At the r2SCAN+rVV10 level, Sr6Bi3O2 [I4/mmm, No. 139] shows an interband ε2 (3 eV) of 3.8 and an interband ε2 (5 eV) of 7.5. According to DFT (r2SCAN), CaAl2 [P63/mmc, No. 194] has an interband ε2 (3 eV) of 19 and an interband ε2 (5 eV) of 3.4. At the DFT (r2SCAN) level, Zr3Ni2CuAl3 [P-62m] shows an interband ε2 (3 eV) of 14 and an interband ε2 (5 eV) of 10. At the DFT (r2SCAN) level, Y4CSe3 [Cmmm, No. 65] shows an interband ε2 (3 eV) of 3.9 and an interband ε2 (5 eV) of 7.7. According to DFT (r2SCAN), LaNiPt2Al4 [R-3m] has an interband ε2 (0.5 eV) of 77, an interband ε2 (0.75 eV) of 34, an interband ε2 (1 eV) of 26, an interband ε2 (1.25 eV) of 21, an interband ε2 (1.5 eV) of 15 and an interband ε2 (2 eV) of 11. According to DFT (r2SCAN), V4W3Rh [Pmmm, No. 47] has an interband ε2 (0.5 eV) of 95, an interband ε2 (0.75 eV) of 72, an interband ε2 (1 eV) of 67, an interband ε2 (1.25 eV) of 54, an interband ε2 (1.5 eV) of 41 and an interband ε2 (2 eV) of 28. According to DFT (r2SCAN), SrIrAl4 [Cmcm] has an interband ε2 (0.5 eV) of 72, an interband ε2 (0.75 eV) of 60, an interband ε2 (1 eV) of 44, an interband ε2 (1.25 eV) of 34, an interband ε2 (1.5 eV) of 24 and an interband ε2 (2 eV) of 14. At the DFT (r2SCAN) level, Cu8AuAl2 [C2/m, No. 12] shows an interband ε2 (3 eV) of 9.9 and an interband ε2 (5 eV) of 6.0. According to DFT (r2SCAN), Mg6Ga12Sn [R-3, No. 148] has an interband ε2 (3 eV) of 12 and an interband ε2 (5 eV) of 2.7. At the DFT (r2SCAN) level, MgTaIr2 [Pmmm] shows an interband ε2 (3 eV) of 17 and an interband ε2 (5 eV) of 14. At the DFT (r2SCAN) level, LaNiRhGaSn [P4/nmm, No. 129] shows an interband ε2 (3 eV) of 9.5 and an interband ε2 (5 eV) of 7.2. At the DFT (r2SCAN) level, La2PdSn3 [Cm, No. 8] shows an interband ε2 (0.5 eV) of 79, an interband ε2 (0.75 eV) of 56, an interband ε2 (1 eV) of 42, an interband ε2 (1.25 eV) of 28, an interband ε2 (1.5 eV) of 26 and an interband ε2 (2 eV) of 21. According to DFT (r2SCAN), Ca2PdZn4Si3 [P-4m2] has an interband ε2 (0.5 eV) of 30, an interband ε2 (0.75 eV) of 27, an interband ε2 (1 eV) of 25, an interband ε2 (1.25 eV) of 15, an interband ε2 (1.5 eV) of 12 and an interband ε2 (2 eV) of 18. According to DFT (r2SCAN), MgNiCu4Zn2 [P4/mmm, No. 123] has an interband ε2 (0.5 eV) of 75, an interband ε2 (0.75 eV) of 29, an interband ε2 (1 eV) of 15, an interband ε2 (1.25 eV) of 12, an interband ε2 (1.5 eV) of 16 and an interband ε2 (2 eV) of 14. At the DFT (r2SCAN) level, LaAgAu [Pmma, No. 51] shows an interband ε2 (3 eV) of 5.0 and an interband ε2 (5 eV) of 6.2. According to DFT (r2SCAN), TaVB4 [Immm] has an interband ε2 (3 eV) of 9.1 and an interband ε2 (5 eV) of 9.6. According to DFT (r2SCAN), MgInGa6 [Pmm2, No. 25] has an interband ε2 (3 eV) of 12 and an interband ε2 (5 eV) of 2.1. According to DFT (r2SCAN), Mg2Pd6Ag [P42/mnm, No. 136] has an interband ε2 (0.5 eV) of 64, an interband ε2 (0.75 eV) of 71, an interband ε2 (1 eV) of 43, an interband ε2 (1.25 eV) of 31, an interband ε2 (1.5 eV) of 25 and an interband ε2 (2 eV) of 17. At the DFT (r2SCAN) level, ScRuSn [Cmcm, No. 63] shows an interband ε2 (0.5 eV) of 37, an interband ε2 (0.75 eV) of 23, an interband ε2 (1 eV) of 14, an interband ε2 (1.25 eV) of 19, an interband ε2 (1.5 eV) of 24 and an interband ε2 (2 eV) of 21. According to DFT (r2SCAN), HfNi2Si3 [I4/mmm] has an interband ε2 (3 eV) of 19 and an interband ε2 (5 eV) of 11. According to DFT (r2SCAN), Mn5NiRh4 [P4/mmm, No. 123] has an interband ε2 (3 eV) of 13 and an interband ε2 (5 eV) of 9.9. At the DFT (r2SCAN) level, Cu4AgAl3 [Pmma, No. 51] shows an interband ε2 (0.5 eV) of 113, an interband ε2 (0.75 eV) of 58, an interband ε2 (1 eV) of 34, an interband ε2 (1.25 eV) of 17, an interband ε2 (1.5 eV) of 15 and an interband ε2 (2 eV) of 22. At the DFT (r2SCAN) level, CaRhSn [Pnma, No. 62] shows an interband ε2 (0.5 eV) of 68, an interband ε2 (0.75 eV) of 42, an interband ε2 (1 eV) of 27, an interband ε2 (1.25 eV) of 23, an interband ε2 (1.5 eV) of 17 and an interband ε2 (2 eV) of 11. At the DFT (r2SCAN) level, Pd14ZnAl [P4/mmm, No. 123] shows an interband ε2 (3 eV) of 10 and an interband ε2 (5 eV) of 5.2.